According to r2SCAN, LiBa2Al(CN2)4 [P212121, no. 19] has an absolute value of the nuclear quadrupole coupling constant of aluminum of 2.81 MHz and a highest ν_NQR(Al) of 0.768 MHz.

At the r2SCAN level, Ni2GaSe2S [Cc, no. 9] shows an absolute value of the nuclear quadrupole coupling constant of sulfur of 8.56 MHz and a highest ν_NQR(S) of 4.73 MHz.

According to r2SCAN, NdMnGeH [P4/nmm, no. 129] has an absolute value of the nuclear quadrupole coupling constant of germanium of 22.4 MHz, a highest ν_NQR(Ge) of 3.73 MHz, a principal component of the electric field gradient at the hydrogen site of -0.11 ×10²¹ V/m², a η of the EFG at H of 0.00, an absolute value of the nuclear quadrupole coupling constant of hydrogen of 0.0073 MHz and a highest ν_NQR(H) of 0.0055 MHz.

At the r²SCAN+U+rVV10 level, TlScVCl6 [P-31c, no. 163] shows an absolute value of the nuclear quadrupole coupling constant of chlorine of 12.3 MHz and a highest ν_NQR(Cl) of 6.15 MHz.

At the r2SCAN level, HfZrPd2 [P4/mmm, no. 123] shows an absolute value of the nuclear quadrupole coupling constant of zirconium of 0.643 MHz, a highest ν_NQR(Zr) of 0.193 MHz, a principal component of the electric field gradient at the palladium site of 0.65 ×10²¹ V/m², a η of the EFG at Pd of 0.57, an absolute value of the nuclear quadrupole coupling constant of palladium of 10.3 MHz and a highest ν_NQR(Pd) of 2.93 MHz.

At the r2SCAN level, HfNi4Ga3 [P4/mmm] shows an absolute value of the nuclear quadrupole coupling constant of nickel of 3.41 MHz and a highest ν_NQR(Ni) of 1.81 MHz.

At the r²SCAN+rVV10 level, La3BiNSe [P21/m] shows an absolute value of the nuclear quadrupole coupling constant of nitrogen of 0.576 MHz, a highest ν_NQR(N) of 0.446 MHz, a principal component of the electric field gradient at the selenium site of -1.01 ×10²¹ V/m² and a η of the EFG at Se of 0.77.

According to r²SCAN+rVV10, RbInTe [Cmcm, no. 63] has an absolute value of the nuclear quadrupole coupling constant of indium of 278 MHz, a highest ν_NQR(In) of 45.0 MHz, a principal component of the electric field gradient at the tellurium site of -27.6 ×10²¹ V/m² and a η of the EFG at Te of 0.27.

At the r²SCAN+rVV10 level, nitrosyl fluoride [P212121, no. 19] shows an absolute value of the nuclear quadrupole coupling constant of oxygen of 6.71 MHz, a highest ν_NQR(O) of 1.83 MHz, a principal component of the electric field gradient at the fluorine site of 18.4 ×10²¹ V/m² and a η of the EFG at F of 0.30.

According to r²SCAN+rVV10, MnVSe4 [P2/m] has an absolute value of the nuclear quadrupole coupling constant of vanadium of 5.00 MHz and a highest ν_NQR(V) of 1.02 MHz.

At the r²SCAN+rVV10 level, TcIBr3 [Cc, no. 9] shows an absolute value of the nuclear quadrupole coupling constant of iodine of 822 MHz and a highest ν_NQR(I) of 243 MHz.

At the r2SCAN level, LaCoPd2Ga4 [R-3m, no. 166] shows an absolute value of the nuclear quadrupole coupling constant of cobalt of 8.44 MHz, a highest ν_NQR(Co) of 1.81 MHz, a principal component of the electric field gradient at the palladium site of -0.32 ×10²¹ V/m², a η of the EFG at Pd of 0.46, an absolute value of the nuclear quadrupole coupling constant of palladium of 5.09 MHz and a highest ν_NQR(Pd) of 1.47 MHz.

According to r²SCAN+rVV10, CsRb2I2Br [I4/mmm, no. 139] has an absolute value of the nuclear quadrupole coupling constant of rubidium of 0.481 MHz, a highest ν_NQR(Rb) of 0.240 MHz, a principal component of the electric field gradient at the iodine site of -1.04 ×10²¹ V/m², a η of the EFG at I of 0.00, an absolute value of the nuclear quadrupole coupling constant of iodine of 17.4 MHz and a highest ν_NQR(I) of 5.21 MHz.

According to r²SCAN+rVV10, TiVS4 [C2/m] has an absolute value of the nuclear quadrupole coupling constant of vanadium of 4.25 MHz and a highest ν_NQR(V) of 0.909 MHz.

At the r2SCAN level, BaCaSbF7 [P21/c, no. 14] shows an absolute value of the nuclear quadrupole coupling constant of calcium of 2.26 MHz, a highest ν_NQR(Ca) of 0.455 MHz, a principal component of the electric field gradient at the antimony site of -26.4 ×10²¹ V/m², a η of the EFG at Sb of 0.25, an absolute value of the nuclear quadrupole coupling constant of antimony of 347 MHz and a highest ν_NQR(Sb) of 103 MHz.

According to r2SCAN, V6CrMn [Amm2] has an absolute value of the nuclear quadrupole coupling constant of manganese of 4.84 MHz and a highest ν_NQR(Mn) of 1.43 MHz.

According to r²SCAN+U, Ca2Cu3O4Br2 [I4/mmm, no. 139] has an absolute value of the nuclear quadrupole coupling constant of oxygen of 4.22 MHz, a highest ν_NQR(O) of 1.13 MHz, a principal component of the electric field gradient at the bromine site of 0.99 ×10²¹ V/m², a η of the EFG at Br of 0.00, an absolute value of the nuclear quadrupole coupling constant of bromine of 7.38 MHz and a highest ν_NQR(Br) of 3.69 MHz.

At the r2SCAN level, Nb3AsSe3 [P63/m, no. 176] shows an absolute value of the nuclear quadrupole coupling constant of arsenic of 0.497 MHz, a highest ν_NQR(As) of 0.249 MHz, a principal component of the electric field gradient at the selenium site of 4.00 ×10²¹ V/m² and a η of the EFG at Se of 0.21.

According to r²SCAN+U, Sr6Cr2RuO12 [P-1, no. 2] has an absolute value of the nuclear quadrupole coupling constant of ruthenium of 13.6 MHz and a highest ν_NQR(Ru) of 3.80 MHz.

At the r2SCAN level, Sr2ZnRhO6 [I4/m, no. 87] shows an absolute value of the nuclear quadrupole coupling constant of zinc of 4.06 MHz, a highest ν_NQR(Zn) of 1.22 MHz, a principal component of the electric field gradient at the rhodium site of 1.49 ×10²¹ V/m² and a η of the EFG at Rh of 0.00.

At the r2SCAN level, Hf2Zn2C [R-3m, no. 166] shows an absolute value of the nuclear quadrupole coupling constant of zinc of 14.7 MHz, a highest ν_NQR(Zn) of 4.40 MHz, a principal component of the electric field gradient at the carbon site of 0.38 ×10²¹ V/m² and a η of the EFG at C of 0.00.

At the r2SCAN level, Sc2ZrIn3 [P4/mmm] shows an absolute value of the nuclear quadrupole coupling constant of zirconium of 21.5 MHz and a highest ν_NQR(Zr) of 6.46 MHz.

According to r²SCAN+U, Cs2Cu3MnF12 [R-3m] has an absolute value of the nuclear quadrupole coupling constant of copper of 116 MHz, a highest ν_NQR(Cu) of 58.2 MHz, a principal component of the electric field gradient at the manganese site of 0.21 ×10²¹ V/m², a η of the EFG at Mn of 0.11, an absolute value of the nuclear quadrupole coupling constant of manganese of 1.66 MHz and a highest ν_NQR(Mn) of 0.497 MHz.

According to r2SCAN, PdPtB [Pmn21, no. 31] has an absolute value of the nuclear quadrupole coupling constant of boron of 0.588 MHz and a highest ν_NQR(B) of 0.311 MHz.

According to r²SCAN+rVV10, C14H13BrN2PdS [P-1, no. 2] has an absolute value of the nuclear quadrupole coupling constant of bromine of 235 MHz and a highest ν_NQR(Br) of 120 MHz.

According to r2SCAN, Mg2Co5GeB2 [P4/mbm] has an absolute value of the nuclear quadrupole coupling constant of germanium of 38.5 MHz, a highest ν_NQR(Ge) of 6.42 MHz, a principal component of the electric field gradient at the boron site of 0.23 ×10²¹ V/m², a η of the EFG at B of 0.96, an absolute value of the nuclear quadrupole coupling constant of boron of 0.222 MHz and a highest ν_NQR(B) of 0.127 MHz.

According to r²SCAN+rVV10, RbCmS2 [P63/mmc, no. 194] has an absolute value of the nuclear quadrupole coupling constant of sulfur of 0.131 MHz and a highest ν_NQR(S) of 0.067 MHz.

According to r²SCAN+rVV10, BaPd2As [I41/amd, no. 141] has an absolute value of the nuclear quadrupole coupling constant of arsenic of 32.2 MHz and a highest ν_NQR(As) of 16.1 MHz.

According to r2SCAN, Sr2ZnH6 [P-3m1, no. 164] has an absolute value of the nuclear quadrupole coupling constant of zinc of 4.05 MHz, a highest ν_NQR(Zn) of 1.22 MHz, a principal component of the electric field gradient at the hydrogen site of 0.27 ×10²¹ V/m², a η of the EFG at H of 0.43, an absolute value of the nuclear quadrupole coupling constant of hydrogen of 0.018 MHz and a highest ν_NQR(H) of 0.016 MHz.

At the r2SCAN level, CoGeS [P21/c] shows an absolute value of the nuclear quadrupole coupling constant of germanium of 59.3 MHz, a highest ν_NQR(Ge) of 9.52 MHz, a principal component of the electric field gradient at the sulfur site of 4.83 ×10²¹ V/m², a η of the EFG at S of 0.47, an absolute value of the nuclear quadrupole coupling constant of sulfur of 8.11 MHz and a highest ν_NQR(S) of 4.20 MHz.

According to r²SCAN+rVV10, SrAuBi [P63/mmc, no. 194] has an absolute value of the nuclear quadrupole coupling constant of bismuth of 585 MHz and a highest ν_NQR(Bi) of 97.5 MHz.

At the r2SCAN level, Sr2Sb2O2Se3 [C2/m, no. 12] shows an absolute value of the nuclear quadrupole coupling constant of antimony of 293 MHz, a highest ν_NQR(Sb) of 87.8 MHz, a principal component of the electric field gradient at the oxygen site of 8.77 ×10²¹ V/m², a η of the EFG at O of 0.03, an absolute value of the nuclear quadrupole coupling constant of oxygen of 5.43 MHz and a highest ν_NQR(O) of 1.63 MHz.